When sodium strontium antimonide (NaSrSb) (P-62m) is calculated with HSE06, the calculated smallest valence-to-conduction band separation at the same k-point is 1.58 eV, the calculated E_gap with SO coupling is 1.43 eV and the calculated lowest direct energy gap with spin–orbit effects is 1.43 eV.
When InSn3 (I4/mmm) is calculated with r²SCAN, the In 5s orbital occupancy per atom is 1.4, the normalized first moment of the occupied In 5s projected density of states about EF is -4.48 eV, the In 5p orbital occupancy per atom is 1.7, the normalized first moment of the occupied In 5p projected density of states about EF is -4.32 eV, the Sn 5s orbital occupancy per atom is 1.7 and the normalized first moment of the occupied Sn 5s projected density of states about EF is -6.48 eV.
We ran r2SCAN+U on Cs2Mn(SO4)2·6H2O (P21/c) and found that its elastic constant C44 is 8.5 GPa, its elastic constant C55 is 12.5 GPa, its elastic constant C66 is 5.1 GPa, its elastic constant C15 is -5.9 GPa, its elastic constant C25 is 0.3 GPa and its elastic constant C35 is -4.1 GPa.
We ran r2SCAN+rVV10 on Rb2HfI5Br (I4mm) and found that its average Bader charge of Rb is 0.87 e, its average Bader charge of Hf is 2.14 e, its average Bader charge of I is -0.64 e and its average Bader charge of Br is -0.67 e.
When ZnSbF7 (Imma) is calculated with r²SCAN, the principal EFG component Vzz at the Zn site is -9.38 ×10²¹ V/m², the quadrupole asymmetry parameter for zinc is 0.04, the Zn NQCC (absolute value) is 27.7 MHz, the highest Zn NQR frequency is 8.30 MHz, the principal EFG component Vzz at the Sb site is -13.0 ×10²¹ V/m² and the quadrupole asymmetry parameter for antimony is 0.20.
When Mn2Pd9Al (P4/mmm) is calculated with r²SCAN, the principal EFG component Vzz at the Mn site is 0.16 ×10²¹ V/m², the quadrupole asymmetry parameter for manganese is 0.00, the Mn NQCC (absolute value) is 1.25 MHz, the highest Mn NQR frequency is 0.375 MHz, the principal EFG component Vzz at the Al site is -0.25 ×10²¹ V/m² and the quadrupole asymmetry parameter for aluminum is 0.00.
We ran r²SCAN on Au4ZnGa2 intermetallic (R-3m) and found that its absorption cross section per particle volume (C_abs/V) for a small sphere immersed in water, 400 to 700 nm is 14 μm²/μm³ and its absorption cross section per particle volume (C_abs/V) for a small sphere immersed in water, 700 to 1350 nm is 2.4 μm²/μm³.
When iron nickel arsenide (FeNi5As) (P4/mmm) is calculated with r²SCAN, the minimum Ni–As interatomic distance is 2.34 Å, the minimum Fe–Ni interatomic distance is 2.48 Å and the Ni–Ni nearest-neighbor distance is 2.48 Å.
We ran r²SCAN on Y8C3Se3S (R-3m) and found that its minimum Y–C interatomic distance is 2.53 Å, its minimum Y–S interatomic distance is 2.73 Å and its minimum Y–Se interatomic distance is 2.91 Å.
When yttrium gallium oxide (Y3GaO) (Pm-3m) is calculated with r²SCAN, the bare plasma frequency ωpl is 3.97 eV, the root-mean-square Fermi velocity is 4.79 ×10⁵ m/s and the λ × ρ0 is 15.3 ×10⁻¹⁶ Ω m².
We ran r²SCAN on K3Mg2CdF9 (P-3m1) and found that its in-plane (ab) electron effective mass is 0.61 m_0 and its effective mass of electrons along the crystallographic c axis is 0.69 m_0.
When Tl3CrNp2S6 (C2/m) is calculated with r2SCAN shifted to the HSE06 gap, the static refractive index n(0) is 3.12, the high-frequency dielectric constant is 9.70, the n(589 nm) is 2.73, the birefringence in the long-wavelength limit is 0.447, the Δn(589 nm) is 0.485 and the optical absorption edge at 1 μm⁻¹ (direct transitions only) is 1.02 eV.